{"compound": "orthorhombic Mg2SrO3 (010) surface", "space_group": "Immm, #71", "system": "8.3 Å thick film", "method": "r²SCAN+D3(BJ)-ATM", "surface energy [J/m2]": 1.2}
{"compound": "tetragonal Ni4Pd3Pt (100) surface", "space_group": "I4/mmm, #139", "system": "7.5 Å thick film", "method": "EAM (force field)", "surface energy [J/m2]": 1.8}
{"compound": "monoclinic SnCuBa (010) surface", "space_group": "C2/m, #12", "system": "8.7 Å thick film", "method": "LDA", "surface energy [J/m2]": 1.1}
{"compound": "orthorhombic NiCa2 (010) surface", "space_group": "Pnma, #62", "system": "3.9 Å thick film", "method": "HSE12s", "remark": "doubtful: it includes the strain energy of another functional's geometry", "surface energy [J/m2]": 0.7}
{"compound": "orthorhombic FeLaSi2 (100) surface", "space_group": "Cmcm, #63", "system": "8.2 Å thick film", "method": "r2SCAN", "surface energy [J/m2]": 1.3}
{"compound": "rhombohedral TiWHf2C4 (11-20) surface", "space_group": "R3m, #160", "system": "7.9 Å thick film", "method": "HSE12s", "remark": "doubtful: it includes the strain energy of another functional's geometry", "surface energy [J/m2]": 3.5}
{"compound": "Pd3Au4Cu", "space_group": "C2/m", "system": "(010) surface, 6.0 Å film", "method": "PET-MAD-S 1.6 (machine-learned potential)", "surface energy [J/m2]": 1.4}
{"compound": "orthorhombic Al5AgW2Ti (010) surface", "space_group": "Fmm2, #42", "system": "20.2 Å thick film", "method": "MACE-MPA-0 (machine-learned potential)", "surface energy [J/m2]": 2.0}
{"compound": "monoclinic TiGeO4 (110) surface", "space_group": "C2/m, #12", "system": "7.0 Å thick film", "method": "PBEsol", "surface energy [J/m2]": 0.6}
{"compound": "cubic Pt2Mo3N (001) surface", "space_group": "P4132, #213", "system": "5.1 Å thick film", "method": "r²SCAN+SOC", "remark": "doubtful: it includes the strain energy of another functional's geometry", "surface energy [J/m2]": 2.8}
{"compound": "UOS", "space_group": "P4/nmm", "system": "(100) surface, 3.7 Å film", "method": "HSE06", "remark": "doubtful: it includes the strain energy of another functional's geometry", "surface energy [J/m2]": 0.4}
{"compound": "elpasolite CrNaK2F6 (110) surface", "system": "11.7 Å thick film", "method": "r²SCAN+rVV10", "remark": "doubtful: it includes the strain energy of another functional's geometry", "surface energy [J/m2]": 0.6}
{"compound": "rhombohedral Cd4MgS2Te3 (11-20) surface", "space_group": "R3m, #160", "system": "4.4 Å thick film", "method": "PBEsol", "surface energy [J/m2]": 0.2}
{"compound": "trigonal HfGa2CdO6 (10-10) surface", "space_group": "P-3m1, #164", "system": "5.9 Å thick film", "method": "MACE-MPA-0 (machine-learned potential)", "surface energy [J/m2]": 0.4}
{"compound": "trigonal Al2LaBaGe2 (11-20) surface", "space_group": "P-3m1, #164", "system": "4.3 Å thick film", "method": "PET-OMAD-S (machine-learned potential)", "surface energy [J/m2]": 0.8}
{"compound": "stannite HgCu2SiTe4 (100) surface", "system": "9.1 Å thick film", "method": "SevenNet-0 (machine-learned potential)", "surface energy [J/m2]": 0.3}